ScInO (space group R3̄m, #166) by DFT (r2SCAN) => heat of formation -2.2 eV per atom